Simulation summary

Calculations on a neutral Rb interstitial in RbGaSbH (P3m1) (36-atom cell, from the pure elements) with HSE06 (remark: doubtful: it includes the strain energy of another functional's geometry) yield a formation enthalpy of 2.6 eV.
With LDA, we obtain for neutral Te$_{i}$ in ordered Cd$_{0.25}$Zn$_{0.75}$S$_{0.75}$Te$_{0.25}$ (Cm) (32-atom host supercell, chemical potentials taken from the elemental phases) (remark: doubtful: it includes the strain energy of another functional's geometry) a formation enthalpy of 1.6 eV.